DFT results

We ran r²SCAN on a Fe3Pt13(010) slab (No. 38) (remark: on the Fe3Pt5 side of (010), S next to Fe and Pt, H to Pt) and found that its energy of H2S's fragments side by side in r2SCAN is -1.89 eV.